Q: What does hybrid DFT (HSE06) give for RbSH [P2$_1$/m, #11]?
A: The calculated lowest direct bandgap is 4.32 eV and the calculated band-gap energy (incl. SOC) is 4.30 eV.